| formula | symmetry | system | theory | remark | result |
|---|---|---|---|---|---|
| NiAs-type platinum monobismuthide | - | - | LAK | not checked against measurements | total Fermi surface area, summed over both spins 30.6 Å⁻²; ⟨vF⟩ 10.7 ×10⁵ m/s; g(EF), electronic density of states per atom at the Fermi level 0.431 states/(eV atom) |
| isolated neutral Br–Cd atom pair | - | lowest electronic state found, relative to the separate atoms | scalar-relativistic r²SCAN | not checked against measurements | pair interaction energy at an interatomic distance of 0.7 Å 826.2 eV; pair interaction energy at an interatomic distance of 0.8 Å 507.8 eV; pair interaction energy at an interatomic distance of 0.9 Å 310.3 eV; pair interaction energy at an interatomic distance of 1 Å 191.3 eV; pair interaction energy at an interatomic distance of 1.1 Å 120.4 eV; pair interaction energy at an interatomic distance of 1.2 Å 77.26 eV |
| interstitial H in the Si3N4/Si(001) interface region | - | 0.3 Å into the Si from interface 2, bonded to 1 N at charge +1, bonded to 1 Si at charge -1, Fermi level at the VBM of Si, against H2 molecules | HSE06 hybrid DFT | one site in one model; not checked against measurements | E_f (q = +1) -0.38 eV; E_f (q = -1) 0.79 eV |
| SrAg2Si2 | I4/mmm | r2SCAN structure | PBEsol + Boltzmann transport with a constant mean free path | not checked against measurements | [ρ(B) − ρ(0)]/ρ(0) (orbital, B ⊥ J, mean of three axes, Bλ = 100 T nm) 0.47 %; [ρ(B) − ρ(0)]/ρ(0) (orbital, B ⊥ J, mean of three axes, Bλ = 1000 T nm) 19 %; longitudinal Lorentz-force magnetoresistance Δρ/ρ0 (three-axis mean, B × mean free path = 100 T nm) 0.26 %; longitudinal Lorentz-force magnetoresistance Δρ/ρ0 (three-axis mean, B × mean free path = 1000 T nm) 12 % |
| (2×2)-O/Ru(0001) (0.25 ML, hcp hollow) | - | surface Ru atom (bonded to 9 Ru, and to C of the adsorbate; 1.2 Å below the adsorbate-free surface's top heavy atom) beside intact adsorbed hexafluorobutadiene, coverage 0.99 per nm² | PBEsol ΔSCF on r²SCAN+rVV10 geometries | its lab check passed, but had no case like this; at best metastable, as a reacted form is lower; a bond of the surface opens | BE(Ru 3d5/2) relative to the Fermi edge with single-line experimental calibration 279.62 eV; Ru 3d5/2 BE shift from the substrate signal -0.38 eV |
| pristine platinum (111) surface | - | one impact of a neutral 4 eV Xe atom, incident at 45° from the normal, on a line that passes 0.94 Å from Pt at the top and 1.90 Å from Pt at the top, slab at 0 K, depths below the host's highest atom, negative above it | r²SCAN molecular dynamics | the total energy wasn't well conserved; one trajectory, not a mean | potential energy change ΔV at 461.1 fs along the trajectory 0.64 eV |
| α-AlF3(01-12) with one added AlF3 unit | - | ligand transfer F* + BCl3 → Cl* + BFCl2, which hands Cl to the added Al atom (originally bonded to 5 F), 1.92 nm² cell | RPBE//r²SCAN+rVV10 | r2SCAN+rVV10 missed its lab check on barriers; a higher saddle may lie on the way; much of the barrier may be the way back from a partly reacted state; the barrier may be largely the molecule's release from another site | energy barrier from the adsorbed state 0.58 eV; relative energy of the transition state, with the separated reactants as zero 0.75 eV; reverse barrier from the adsorbed products 0.83 eV; largest cumulative energy rise from any state to a later one on the reaction and desorption pathway 0.75 eV |
| monoclinic P21/c HfO2 with 3.12% cation-site Mg doping and 1.56% of O sites vacant for charge compensation | - | clamped to the polar phase's (111) plane at 0% biaxial strain, in its own lowest orientation, one quasi-random Hf31MgO63 cell | r²SCAN+rVV10 | the monoclinic phase is strongly distorted | mass density 9.782 g/cm^3; effective polar-mode frequency 267 cm⁻¹ |
| pristine tungsten (110) substrate | - | As atom (bonded to 4 W of the surface) of reacted AsH3 (split into As (on W) and 3 × H (on W)), coverage 0.88 per nm² | RPBE ΔSCF on r²SCAN+rVV10 geometries | not checked against measurements; other products may be lower | As 3d5/2 CLS relative to As coordinated to 3 H in an isolated AsH3 molecule, with the pre-adsorption surface work function added -3.89 eV |
| low-density amorphous InGaZnO4 (5.24 g/cm³) | - | In atom (neighbours O at 2.08, 2.10, 2.14, 2.20, 2.46 and 2.61 Å; nearest metal Ga at 3.03 Å; 4.34 Å from the defect) at an O vacancy (charge +1; the missing O was bonded to 2 In and 1 Zn; nearest metals Zn at 1.9 Å, In at 2.3 Å, In at 2.5 Å, Ga at 3.1 Å and Ga at 3.8 Å) | r2SCAN meta-GGA | a learned potential made the glass; this form is never the stable one in HSE06 | site-projected s spin magnetisation (PAW sphere) 0.005 electrons; p-orbital spin population in the atom's PAW sphere 0.003 electrons; spin-up minus spin-down d occupation in the atom's PAW sphere 0.001 electrons |
| silicon (100)-(2×1) with a single hydrogen on each dimer atom, after adsorbing 1.7 HF per square nanometre | - | reaction HF(g) → HF(surface, split or whole), 1.18 nm² cell | rev-vdW-DF2//r²SCAN+rVV10 | r2SCAN+rVV10 missed its lab check on metals; a rebuilt layer, which a real surface needn't reach | coverage-averaged reaction energy, 0 → this coverage -1.33 eV; coverage-averaged reaction energy, 0.8 nm⁻² → this coverage -1.50 eV |
| AlCl2I* dissociation to AlClI* + Cl* on the IrAl(110) surface exposing both Al and Ir | - | - | harmonic transition-state theory on rev-vdW-DF2 | this method missed its lab check on barriers; the saddle has no imaginary mode on a rigid slab; the saddle is mainly another motion than the bond's breaking | log10 of the rate constant of the forward reaction in s⁻¹ at 200 °C 7.8; log10 of the rate constant of the forward reaction in s⁻¹ at 300 °C 8.6; log10 of the rate constant of the forward reaction in s⁻¹ at 400 °C 9.2; log10 of the reverse rate coefficient in s⁻¹ per surface site at 300 °C, for unit coverages of the reacting species 11.3; log10 γ at 300 °C, γ = reaction probability per gas-surface collision 0.0 |
| the aqueous cleavage of the Si-Si bond of Si(OH)2-Si on an edge of a ten-atom cage cut from silicon and capped with H, as on a (100) face (a cluster model of silicon) by OH⁻ | - | 3 further explicit waters, etchant at 1 mol/L, associative path | LC-ωPBE-D3(BJ)/SMD//B3LYP-D4 | this method missed its lab check; the change with temperature is unreliable | decadic logarithm of the Eyring–Polanyi rate per bond in s⁻¹ at 80 °C with etchant at 1 mol dm⁻³ 2.9 |
| (La, Al) co-substituted perovskite SrTiO3 (1 La on Sr sites and 1 Al on Ti sites per 4 formula units) | - | lowest arrangement found, (111) film clamped to the lattice of SrRuO3, space group P1, pseudocubic axes a ≤ b ≤ c | PBEsol on r²SCAN+rVV10 geometries | not checked against measurements; for one orientation of the dopants | average a-axis dynamical effective charge of oxygen -2.90 e; avg. O Born effective charge (BEC, bb component) -2.97 e; average Born effective charge of O along the c axis -2.96 e |
| SiO2(101) surface (α-cristobalite) bearing 4.9 OH/nm² as single silanols | - | reaction O-Mo(NtBu)2(NMe2)* + H2O → O-Mo(NtBu)2(OH)* + HNMe2 (co-reactant's ligand exchange; following O-H* + Mo(NtBu)2(NMe2)2 → O-Mo(NtBu)2(NMe2)* + HNMe2; the grafted Mo is bonded to one O of the surface), 1.63 nm² cell | ωB97M-V//r²SCAN+rVV10 | r2SCAN+rVV10 missed its lab check on barriers | energy barrier measured from the adsorbed state 0.53 eV; ΔE‡ measured from the infinitely separated reactants -0.13 eV; reverse barrier from the adsorbed products 0.70 eV; max(Ej − Ei) over all states i and later states j of the reaction path, including the desorbed state 0.85 eV |
| tetragonal moly disilicide | I4/mmm | Ge(Mo) defect, rich limits set by the pure elements or spontaneous vacancies, ignoring other compounds | RPBE on r²SCAN geometries | not checked against measurements; may not be converged with the cell's size | solution energy of Ge under Mo-rich conditions, relative to bulk Ge 5.48 eV; solution energy of Ge under Si-rich conditions, relative to bulk Ge 4.10 eV |
| vacant O site at the 180° domain wall lying in the (010) plane of the polar o-phase (Pca2₁) of HfO2 | - | with the tetragonal pattern kept and the polar layers in register, at -1% biaxial strain across the polar axis, charge +2, defect at (0.25, 0.25, 0.25) of the non-polar parent's cell, 4-fold O site, one defect per 53 Å² of wall | HSE06 on r²SCAN+rVV10 geometries | not checked against measurements; the wall slides freely from some places; the wall is held partway through a step, so it depends on the defects' spacing; uncorrected for its images' field, which can attract the wall | domain-wall binding energy of the defect (positive = bound) 0.824 eV |
| amorphous Al2O3 | - | reaction Al-O + CH3OH → Al-OCH3 + H-O of one molecule with one Al-O bond, at one 2.08 Å bond picked for a low transition state, with the attacked Al bonded to 5 O, and the leaving O to 3 Al at angles of 88° and 125° to the bond | r²SCAN on r²SCAN+rVV10 geometries | barely checked against measurements; a learned potential made the glass; other bonds change too; probably about 0.2 eV too low, to judge by coupled cluster on molecules; the search is unsure in glasses with a metal; next to no barrier is left with zero-point energy; the attacked bond doesn't fully break; a higher saddle may lie on the way | Ea (from the molecule's lowest state next to the bond) 0.04 eV |
| gas-phase reaction Al(NMe2)(OiPr)2 → Al(NMe2)(OiPr) + OiPr | - | - | a collision-limit estimate on CCSD(T)//PBE0-D3(BJ) | not checked against measurements | log10 of the upper limit to the high-pressure-limit rate constant (s⁻¹) at 200 °C -34.0; log10 of the upper limit to the high-pressure-limit rate constant (s⁻¹) at 300 °C -24.5; log10 of the upper limit to the high-pressure-limit rate constant (s⁻¹) at 400 °C -17.8 |
| rutile-phase TiO2 containing 2 Sc in place of Ti and 1 vacant O site per 8 formula units | - | lowest arrangement found, (110) film at 0% biaxial strain, space group Imm2, the ideal rutile cell's axes a ≤ b, single domain at 0 K and fixed strain | DFT-LDA | the same calculation in r2SCAN+rVV10 missed its lab check; for one orientation of the dopants; r2SCAN+rVV10 missed a lab check of how strain shifts anatase's soft mode; undoped rutile TiO2 comes out much too soft | out-of-plane ΔP at 1 MV/cm (softer polarity) 1.82 μC cm⁻²; out-of-plane energy storage density at 1 MV/cm (softer polarity) 0.92 J/cm³ |
| aqueous-phase deprotonation reaction [Fe(H3SiO4)(H2O)5]²⁺ → [Fe(H3SiO4)(OH)(H2O)4]⁺ + H⁺ | - | ligand, in any protonation state: silicate | ωB97M-V/SMD//B3LYP-D4 with 12 explicit outer waters | this method missed its lab check; the method's mean absolute error on like measurements is 1.6 log units | dissociation constant (pKa, 25 °C) 5.1; standard reaction free energy ΔG° at 25 °C 29.2 kJ mol⁻¹ |
| layered hexagonal (held flat) AlN with Gd on 33.3% of the cation sites | - | clamped to the wurtzite phase's (0001) plane at -2% biaxial strain, one quasi-random Al32Gd16N48 cell | DFT-LDA | not checked against measurements | ΔE vs. wurtzite film 464.0 meV per formula unit |
| thermal ALD of Rh on Rh(211) from Rh(cod)Cp, then N2H4 | - | doses: 10 Pa for 2 s then 100 Pa for 10 s, with 5 s purges, cod: 1,5-cyclooctadiene | a mean-field microkinetic model on r²SCAN+rVV10//rev-vdW-DF2 (worse than guessing on published processes) | this model missed its lab check; every site acts as a step edge in the model; the precursor already loosens a ligand as it lands; the model has no sink for the precursor's carbon, so any that stays limits growth; the slab's lower magnetic state isn't used | ALD window lower temperature limit, 50–400 °C scan 375 °C |
| monoclinic Mo2SbS2 | P21/m | r2SCAN structure, axes b < a < c | PBEsol + Boltzmann transport with a constant relaxation time | the same calculation in r2SCAN missed its lab check on Hall coefficients for a constant mean free path; so anisotropic that a polycrystal's value can lie far from the mean | ordinary Hall coefficient R0 in the weak-field limit at 295 K, averaged over directions (negative for electron-like carriers) 1.51 ×10⁻¹⁰ m³/C |